Compound & Case & Theory & Remark & Pseudocubic short-axis length [Å] & Pseudocubic lattice parameter bpc, with apc ≤ bpc ≤ cpc [Å] & Largest pseudocubic lattice parameter [Å] \\
\hline
Ba-doped, O-deficient tetragonal HfO₂ (P42/nmc) with Ba on 3.12% of cation sites and compensating vacancies on 1.56% of O sites & clamped to the polar phase's (001) plane at -1% biaxial strain, in its own lowest orientation, one quasi-random Hf31BaO63 cell & LDA & not checked against measurements; the tetragonal cell is distorted, and is tetragonal only on average & 4.929 & 5.083 & 5.150 \\
monoclinic (P21/c) ZrO2 with Nb on 12.5% of the cation sites and compensating vacancies on 3.12% of the cation sites & stress-free, one quasi-random Zr27Nb4O64 cell & LDA & not checked against measurements & 5.062 & 5.168 & 5.212 \\
Sb-doped, O-deficient tetragonal Hf₀.₅Zr₀.₅O₂ (P42/nmc) with Sb on 12.5% of cation sites and compensating vacancies on 3.12% of O sites & stress-free, one quasi-random Hf14Zr14Sb4O62 cell & HSE06 & not checked against measurements; the tetragonal cell is distorted, and is tetragonal only on average & 5.084 & 5.122 & 5.245 \\
Al-doped antipolar orthorhombic Pbca HfO₂ with 12.5% Al on the cation sites and 3.12% charge-compensating O vacancies on the O sites & stress-free, one quasi-random Hf28Al4O62 cell & r2SCAN & not checked against measurements & 4.976 & 5.033 & 5.170 \\
polar Pca2₁ phase of ZrO₂ with 6.25 cat.% Sc and compensating vacancies on 1.56% of O sites & clamped to the polar phase's (111) plane at -3% biaxial strain, in its own lowest orientation, one quasi-random Zr30Sc2O63 cell & r2SCAN & not checked against measurements & 5.027 & 5.063 & 5.205 \\
ZrO₂:La (12.5 cat%) in the monoclinic P21/c phase with compensating V_O on 3.12% of sites & clamped to the polar phase's (111) plane at +2% biaxial strain, in its own lowest orientation, one quasi-random Zr28La4O62 cell & r2SCAN+rVV10 & not checked against measurements & 5.084 & 5.200 & 5.384 \\
orthorhombic antipolar Hf₀.₅Zr₀.₅O₂ (space group No. 61, Pbca) containing gadolinium on 12.5% and niobium on 12.5% of its cation sites & stress-free, one quasi-random Hf12Zr12Gd4Nb4O64 cell & r2SCAN+rVV10 & not checked against measurements & 5.040 & 5.098 & 5.258 \\
cerium-doped Hf₀.₅Zr₀.₅O₂, antipolar orthorhombic phase (Pbca), dopant concentration 6.25% of cation sites & clamped to the polar phase's (111) plane at -2% biaxial strain, in its own lowest orientation, one quasi-random Hf15Zr15Ce2O64 cell & PBEsol & not checked against measurements & 5.009 & 5.048 & 5.210 \\